{"formula": "Ge(100)-2×1 surface saturated with H–Ge–Ge–OH dimers, all oriented the same way within a row", "case": "surface Ge atom (bonded to 3 Ge, and to Cl of the adsorbate; 1.7 Å below the adsorbate-free surface's top heavy atom) beside reacted ZrCl4 (split into Cl3HOZr (with OH from the slab, on O) and Cl (on Ge)), coverage 0.78 per nm²", "xc": "HSE06 ΔSCF on r²SCAN+rVV10 geometries", "remark": "its lab check passed, but had no case like this; a 3p hole stands in for the 3d one; other products may be lower", "Ge 3d5/2 core-level binding energy (CLBE, from the surface's pre-adsorption vacuum level, aligned to one measured peak) [eV]": 34.60, "E_B(Ge 3d5/2) − E_B(substrate Ge 3d5/2) [eV]": 0.65}
{"formula": "isolated W adatom on Al(111) under 3% biaxial compressive strain", "xc": "r²SCAN+rVV10", "remark": "a lower site may have been missed; the adatom is metastable, as it's lower once it enters or rearranges the surface", "minimum adatom–Al distance in the ground-state adsorption geometry [Å]": 2.30, "height above the topmost atom of the clean surface at the most stable adsorption site [Å]": 1.56, "adatom local spin magnetic moment, magnitude, by Hirshfeld analysis at the energetically most favourable site [μ_B]": 0.04}
{"formula": "reaction Ru(EtCp)(dmpd)* → Ru(dmpd)* + (EtCp)* on Ru(10-15) precovered with 5.9 CO per nm²", "case": "1.69 nm² cell, dmpd: 2,4-dimethylpentadienyl", "xc": "rev-vdW-DF2", "remark": "this method missed its lab check on clean surfaces' barriers; no saddle was found on the path", "energy of the highest point on the proposed path relative to the adsorbed reactant [eV]": 0.21}
{"formula": "Si dangling bond back-bonded to three C atoms near the interface of SiO2 on the polar (0001) and (000-1) faces of 4H-SiC", "case": "0.8 Å into the 4H-SiC from interface 1, the Si face, (0001), of 4H-SiC against SiO2, total charge +1, reaction: Si-H → H in one of that atom's back bonds", "xc": "HISS", "remark": "one path at one site in one model; the same calculation in HSE06 missed its lab check", "activation energy for the reverse reaction, E_a,r [eV]": 0.14}
{"formula": "alpha-Al2O3", "sg": "R-3c", "case": "Os on Al's site, charge +1, spin 1, about C1 symmetry, nucleus: Al with 6 O at 1.83 to 2.00 Å, 2.87 Å from the atom with the most spin", "xc": "HSE06", "remark": "not fully relaxed", "aluminum-27 nuclear quadrupole coupling eQV_zz/h [MHz]": -2.70, "nuclear quadrupole coupling asymmetry η": 0.40, "site spin magnetisation (Voronoi-cell integration) [electrons]": 0.004, "atomic s spin population ρ_s (PAW sphere) [electrons]": 0.002, "PAW-sphere p spin population of the atom [electrons]": 0.001}
{"formula": "gaseous GeMe3(vinyl)", "case": "name: trimethyl(vinyl)germane", "xc": "G0W0@ωB97X-D3(BJ)//ωB97X-D3(BJ)", "vertical ionization energy from occupied level 1 (counted from the HOMO, degenerate levels as one) [eV]": 9.8, "vertical ionization energy from occupied level 2 (counted from the HOMO, degenerate levels as one) [eV]": 10.5, "vertical ionization energy from occupied level 3 (counted from the HOMO, degenerate levels as one) [eV]": 10.9, "vertical ionization energy from occupied level 4 (counted from the HOMO, degenerate levels as one) [eV]": 13.7, "vertical ionization energy from occupied level 5 (counted from the HOMO, degenerate levels as one) [eV]": 13.8, "vertical ionization energy from occupied level 6 (counted from the HOMO, degenerate levels as one) [eV]": 14.2}
{"formula": "ferroelectric orthorhombic hafnium(IV) oxide", "case": "Sc_Hf–Si_Hf complex, charge 0, spin 1/2, about C1 symmetry, nucleus: Sc with 7 O at 2.03 to 2.57 Å, part of the defect, 2.57 Å from the atom with the most spin", "xc": "PBEsol on HSE06 geometries", "remark": "transition-metal guests' couplings missed their lab check; a lower, rearranged state exists; the electron may be partly the host's own", "isotropic component of the ⁴⁵Sc hyperfine interaction [MHz]": -0.68, "anisotropic hyperfine constant b of ⁴⁵Sc (A∥ = a + 2b) [MHz]": 0.95}
{"formula": "clean (111) facet of bixbyite-structured In2O3", "case": "C atom (bonded to N and 2 C) of intact adsorbed aniline, coverage 0.56 per nm²", "xc": "r²SCAN ΔSCF on r²SCAN+rVV10 geometries", "remark": "not checked against measurements", "C 1s core-electron binding energy shift (ΔCEBE) relative to C bonded to N and 2 C in an isolated aniline molecule [eV]": 0.43, "initial-state part of the C 1s shift (relative to C bonded to N and 2 C in gaseous aniline) [eV]": 1.78, "final-state (screening) part of the C 1s shift (relative to C bonded to N and 2 C in gaseous aniline) [eV]": -1.35}
{"formula": "baddeleyite (zirconium(IV) oxide)", "case": "In_Zr, charge -1, no free-carrier scattering, 1e20 defects/cm³", "xc": "HSE06 (partly with r²SCAN force constants) + T-matrix and Boltzmann transport", "remark": "the same calculation in r2SCAN missed its lab check on dopants that give free carriers; the host's anharmonic force constants fit less well than usual", "⟨τ_ph-def⁻¹⟩ at 8 THz (mass difference only) [ns⁻¹]": 5.8}
{"formula": "amorphous GaZnO_x (Ga/Zn = 5/1)", "case": "H atom (neighbours Ga at 1.70 Å (which has 3 O), Ga at 1.74 Å (3 O); nearest O at 2.65 and 2.74 Å) at an O vacancy holding one H (charge +1; as H on metal; the missing O was bonded to 2 Ga and 1 Zn; nearest metals Ga at 2.0 Å, Ga at 2.0 Å, Zn at 2.6 Å, Ga at 3.1 Å and Ga at 3.3 Å)", "xc": "r2SCAN", "remark": "such values missed their lab check, which had only other elements; a learned potential made the glass", "quadrupolar coupling C_Q(²H) [MHz]": 0.061, "asymmetry parameter of the nuclear quadrupole interaction": 0.46}
{"formula": "bare β-Ga2O3(010)", "case": "C atom (in C4H10AlO; bonded to 3 H and Al) of reacted AlMe2(OiPr) (split into C4H10AlO (on Ga and O) and CH3 (on Ga)), coverage 0.73 per nm²", "xc": "r²SCAN on r²SCAN+rVV10 geometries", "remark": "the surface is metastable, as it has a lower form; other products may be lower", "net Bader charge of the carbon atom in the ground state [e]": -0.73, "Bader charge of C with the core hole (hole charge included) [e]": -1.36, "adsorbate Bader electron gain in the core-hole state (overstates charge transfer)": 0.12}
{"formula": "low quartz (silicon(IV) oxide)", "case": "Al_Si–Al_Si complex, in its lowest form at each charge", "xc": "HSEsol", "remark": "the supercell may bias an open shell's anisotropy; not checked against measurements", "rate of change of the formation energy with equibiaxial tensile strain in (001), charge +1, Fermi level at the top of the valence band [meV/%]": -116, "rate of change of the formation energy with uniaxial-stress tensile strain along [100], q = +1, Fermi energy at the valence band edge, lowest value over orientations [meV/%]": -77, "strain coefficient of the formation energy (tension positive) for uniaxial loading along [100] with free lateral relaxation, most positive over orientations, charge +1, Fermi level at E_V [meV/%]": -11}
{"formula": "monoclinic Al3 N4 Y1", "sg": "Cm", "case": "Se_N, an ordered alloy, on the 2a site with 4 Al neighbours at a mean 2.02 Å", "xc": "DD-RSH-CAM", "remark": "a less sure level; may be too shallow; this method missed its lab check", "(+1/0) charge transition level above the VBM [eV]": 3.91, "(+1/0) charge transition level below the CBM [eV]": 0.35}
{"formula": "bare, unpassivated (100) MgO", "case": "F atom (bonded to B, and to Mg of the surface; one of 2 alike) of intact adsorbed BF3, coverage 0.71 per nm²", "xc": "PBEsol ΔSCF on r²SCAN+rVV10 geometries", "remark": "not checked against measurements", "F 1s core-electron binding energy shift (ΔCEBE) relative to F bound to B in an isolated BF3 molecule [eV]": -3.79}
{"formula": "(2×1) Si(100) with one chlorine atom chemisorbed on each atom of the surface dimers", "case": "etch step (*Ge)2(*GeCl)SiCl + Cl2(g) → (*Ge)(*GeCl)SiCl2 + *GeCl (Cl2 breaking the Si-Ge back bond; Ge in place of three of the site's Si neighbours), 1.18 nm² cell", "xc": "r²SCAN+rVV10", "Si–Cl distance of the newly created bond at the product geometry [Å]": 2.07, "Ge–Cl distance of the newly created bond at the product geometry [Å]": 2.25}
{"formula": "the reaction Mo(NH2)(CO)4* → Mo(NH)(CO)4* + H* on Mo/N-terminated β-Mo2N(001)", "xc": "harmonic transition-state theory on rev-vdW-DF2", "remark": "this method missed its lab check on barriers; a ligand is bound by another atom than usual; the barrier may be far too high, as the path may not begin at the reactant's lowest pose", "log₁₀ of the forward rate constant k_f (s⁻¹) at 200 °C": -0.7, "log₁₀ of the forward rate constant k_f (s⁻¹) at 300 °C": 1.8, "log₁₀ of the forward rate constant k_f (s⁻¹) at 400 °C": 3.6}
{"formula": "bare (101) surface of anatase TiO2", "case": "Cl atom (bonded to Zr) of intact adsorbed ZrCl4, coverage 0.86 per nm²", "xc": "r²SCAN on r²SCAN+rVV10 geometries", "net Bader charge of the chlorine atom in the ground state [e]": -0.58, "Bader charge of Cl with the core hole (hole charge included) [e]": 0.10, "adsorbate Bader electron gain in the core-hole state (overstates charge transfer)": 0.29}
{"formula": "hafnium zirconate", "sg": "Pc", "case": "Zn_Hf, net spin 1 μB at charge -1 and 0 μB at charge -2", "xc": "DD-r²SCAN", "remark": "one charge is never the lowest (negative U); such values missed their lab check", "PL FWHM (0 K, electron capture, initial charge -1) [eV]": 0.57}
{"formula": "P21/c ZrO2 with 6.25% of the cations replaced by Tm, charge-balanced by O vacancies at 1.56% site concentration", "case": "stress-free, one quasi-random Zr30Tm2O63 cell", "xc": "r2SCAN", "remark": "not checked against measurements", "smallest pseudocubic lattice constant [Å]": 5.171, "middle pseudocubic lattice parameter [Å]": 5.237, "largest pseudocubic lattice parameter [Å]": 5.340}
{"formula": "bare Mo(110)", "case": "C atom (in C8H20N2Si; bonded to 2 H, N and C; C-N 1.49 Å, C-C 1.52 Å) of reacted SiH2(NEt2)2 (split into C8H21N2Si (on Mo) and H (on Mo)), coverage 0.65 per nm²", "xc": "PBEsol ΔSCF on r²SCAN+rVV10 geometries", "remark": "its lab check passed, but had no case like this; other products may be lower", "C 1s binding energy (referenced to the Fermi level, calibrated to one measured line) [eV]": 285.88}
{"formula": "wurtzite AlN", "sg": "P63mc", "case": "Hf on Al's site next to interstitial H, charge 0, Cs symmetry, atom: the defect's H, with 2 Al, 1 Hf and 1 N as neighbours", "xc": "r2SCAN", "ω_E (stiffest axis, all other atoms clamped) [1/cm]": 1876, "ν̃_E (intermediate-stiffness axis, all other atoms fixed) [1/cm]": 1461, "single-atom vibrational frequency in the softest direction with all other atoms frozen [1/cm]": 1261}
{"formula": "Ga3AlP4", "sg": "P-43m", "case": "Sr on Ga's site, an ordered alloy", "xc": "HSE06", "Sr–P nearest-neighbour bond length for charge 0 [Å]": 2.77, "off-center distance of the Sr dopant, charge state 0 [Å]": 0.42, "Sr–P nearest-neighbour bond length for charge -1 [Å]": 2.75, "off-center distance of the Sr dopant, charge state -1 [Å]": 0.12}
{"formula": "aluminium arsenide", "case": "Te_As–H_i complex, charge 0, C3v symmetry", "xc": "HSE06 at r²SCAN's lattice", "H–Al bond length at the defect (64-site supercell, single k-point) [Å]": 1.677}
{"formula": "gaseous NbCl5(py)", "case": "name: pentachloro(pyridine)niobium", "xc": "ωB97M-V//ωB97X-D3(BJ)", "carbon 2p content of the orbital vacated by vertical electron removal [%]": 87, "chlorine 3p content of the orbital vacated by vertical electron removal [%]": 10, "RMS radius of the orbital vacated by vertical ionization [Å]": 2.1}